Calculated properties

formula & symmetry & system & method & remark & result \\
\hline
MoFeGa2Ge2 & P-4m2, #115 & ε_[100] = -0.8%, uniaxial & PET-OMat-S (machine-learned potential) & - & energy relative to the unstrained cell 0.079 meV/atom; uniaxial stress, positive in tension -0.273 GPa \\
CoNiSi4 & P4/mmm & -0.8% uniaxial strain along [100] & GFN1-xTB (tight binding) & - & energy relative to the unstrained cell 0.069 meV/atom; uniaxial stress, positive in tension -0.633 GPa \\
YbMg2Bi2 & P-3m1, #164 & (0001) plane strained biaxially by +2.4%, remaining dimensions unchanged & PBE & - & energy relative to the unstrained cell 9.514 meV/atom; mean in-plane stress, positive in tension 2.008 GPa \\
Pt2NiCuAl5 & P3m1, #156 & ε_[0001] = +1.5%, uniaxial & revTPSS & doubtful & energy relative to the unstrained cell 0.975 meV/atom \\
EuSrVO4 & I4mm, #107 & uniaxial ε_[100] = +2%, ε_⊥ = 0 & PET-OMat-S (machine-learned potential) & - & energy relative to the unstrained cell 2.597 meV/atom; uniaxial stress, positive in tension 2.949 GPa \\
ordered AlTe0.25Se0.5S0.25 & - & nanosheet, in-plane uniaxial ε = +4%, ⊥ shortest lattice translation, other dimensions kept constant & PET-OMAD-S+D3(BJ) (machine-learned potential) & - & energy relative to the unstrained cell 9.061 meV/atom; uniaxial stress, positive in tension 2.427 N/m \\
SnSi5Ge6 & Pmm2 & +1.5% uniaxial strain along [010] & PBEsol & - & energy relative to the unstrained cell 2.035 meV/atom; uniaxial stress, positive in tension 1.914 GPa \\
BPO4 & I222, #23 & ε_[100] = +1.5%, uniaxial & PBE+D3(BJ) & - & energy relative to the unstrained cell 3.605 meV/atom; uniaxial stress, positive in tension 7.042 GPa \\
rutile SnO2 & P42/mnm, #136 & (110) plane strained biaxially by +1.2% & PBE & - & energy relative to the unstrained cell 4.762 meV/atom; mean in-plane stress, positive in tension 5.256 GPa \\
Pd5AlI2 & - & nanosheet, in-plane uniaxial ε = +0.75%, ⊥ shortest lattice translation & MACE-MPA-0 (machine-learned potential) & - & energy relative to the unstrained cell 0.259 meV/atom; uniaxial stress, positive in tension 0.524 N/m \\
TaNb2P3 & Imm2, #44 & shear strain of +1.5% between the [010] and [100] directions & PBEsol & - & energy relative to the unstrained cell 2.207 meV/atom; shear stress 3.039 GPa \\
Hf3N4 & I-43d, #220 & (001) plane strained biaxially by +1.6% & PBEsol & - & energy relative to the unstrained cell 1.558 meV/atom; mean in-plane stress, positive in tension 1.296 GPa \\
cubic CdF2 & - & (001) plane strained biaxially by -1.2% & PBEsol & - & energy relative to the unstrained cell 2.367 meV/atom; mean in-plane stress, positive in tension -2.429 GPa \\
HfPtS4 & P2/m, #10 & (100) plane strained biaxially by +1.5% & PBE+D3(BJ) & - & energy relative to the unstrained cell 3.748 meV/atom; mean in-plane stress, positive in tension 2.117 GPa \\
ZrS2 & - & nanosheet, uniaxial strain of -1.5% parallel to the shortest primitive vector & WC & - & energy relative to the unstrained cell 2.138 meV/atom; uniaxial stress, positive in tension -1.221 N/m \\
TiPtSiGe & Pmn21 & +2% uniaxial strain along [100] & r²SCAN & - & energy relative to the unstrained cell 2.599 meV/atom; uniaxial stress, positive in tension 2.709 GPa \\
NiTeSe & P3m1, #156 & ε_[0001] = -1%, uniaxial & PET-OMat-S (machine-learned potential) & - & energy relative to the unstrained cell 0.358 meV/atom; uniaxial stress, positive in tension -0.573 GPa \\
Fe4Co2PtNi & C2/m, #12 & (001) plane strained biaxially by +2%, remaining dimensions unchanged & EAM (force field) & - & energy relative to the unstrained cell 9.907 meV/atom; mean in-plane stress, positive in tension 6.495 GPa \\
BaS & P63/mmc & +2.4% uniaxial strain along [1-100] & r²SCAN & - & energy relative to the unstrained cell 3.074 meV/atom; uniaxial stress, positive in tension 1.345 GPa \\
InSe & - & nanosheet, +1% in-plane biaxial strain & r2SCAN+D4 & - & energy relative to the unstrained cell 1.482 meV/atom; mean in-plane stress, positive in tension 0.728 N/m \\
Zn2SO4 & P2/c, #13 & (001) plane strained biaxially by +1.5% & MACE-MPA-0+D3(BJ) (machine-learned potential) & - & energy relative to the unstrained cell 0.614 meV/atom; mean in-plane stress, positive in tension 0.433 GPa \\
La2Ru3Fe3Si4 & P2/m, #10 & ε_[010] = -0.5%, uniaxial & MACE-MPA-0 (machine-learned potential) & - & energy relative to the unstrained cell 0.125 meV/atom; uniaxial stress, positive in tension -0.469 GPa \\
MoS2 & - & nanosheet, in-plane uniaxial ε = -1.6%, ⊥ shortest lattice translation & PBEsol & - & energy relative to the unstrained cell 3.312 meV/atom; uniaxial stress, positive in tension -2.240 N/m \\
YSc2InN4 & I-4m2, #119 & ε_[110] = -1%, uniaxial & PET-OMat-S (machine-learned potential) & - & energy relative to the unstrained cell 1.117 meV/atom; uniaxial stress, positive in tension -2.841 GPa \\